Simulation summary

Formula	Space group	System	Theory	Volume [Å³ per atom]
In₂CuAgTe₄	I4̄2m	(001) in-plane biaxial strain of -2%	r2SCAN+D3(BJ)	31
Mg2PbSiSb4	I-4	+0.8% biaxial strain in the (001) plane	HSE12	33